{"formula": "hydroxylated (101) face of α-cristobalite SiO2 with 4.9 OH nm⁻² present as single silanols", "case": "band of the symmetric N-C stretch of CH3 bonded to N (one mode per cell) at the reacting site after the step O-H* + SiMe2(NMe2)2 → O-SiMe2(NMe2)* + HNMe2, 1.6 nm² cell", "xc": "DFT (PBEsol)", "remark": "the product may have lower forms", "mean length of the bonds involved in the stretch [Å]": 1.468}
{"formula": "hydroxylated monoclinic HfO2(-111), with 2.3 terminal OH and 2.3 bridging OH per nm²", "case": "band of the C-H stretch of CH3 bonded to C (the higher in wavenumber of 2 such; one mode per cell) at the reacting site after the step O-H* + AlEt3 → O-AlEt2* + C2H6, 1.3 nm² cell", "xc": "rev-vdW-DF2", "remark": "the product may have lower forms", "mean length of the bonds involved in the stretch [Å]": 1.104}
{"formula": "(0001) face of beta-Si3N4 carrying 6.0 NH2 sites and 6.0 NH sites per nm²", "case": "band of the antisymmetric Si-C stretch of CH3 bonded to Si (mixed with the rock of CH3 bonded to Si; the lower in wavenumber of 2 such; one mode per cell) at the reacting site after the step N-H* + SiMe3(NMe2) → N-SiMe2(NMe2)* + CH4, 1.5 nm² cell", "xc": "rev-vdW-DF2", "remark": "the product may have lower forms", "mean length of the bonds involved in the stretch [Å]": 1.883}